Task: estimate the MACE-MPA-0 (machine-learned potential) result for Zn2YNbO6 [Cc].
Answer: lowest ω_opt(Γ) (< 0 if imaginary) 65.87 cm⁻¹

Q: What does PBEsol give for titanium dioxide [P42/nmc, no. 137] (P = 8 GPa)?
A: The calculated minimum direct band gap is 2.440 eV.
Experiment gives TiO2 (anatase, I41/amd) at ambient pressure a smallest direct gap of 3.5 eV.

Task: estimate the PBEsol result for Nb2Zr3N5 [R-3m].
Answer: calculated E_g 0.00 eV

Q: What does rev-vdW-DF2 give for Ge8SSe7 [Cm] (+0.8% biaxial strain in the (001) plane)?
A: The strain energy per atom is 0.792 meV per atom and the half-trace of the in-plane stress tensor (compression negative) is 0.728 GPa.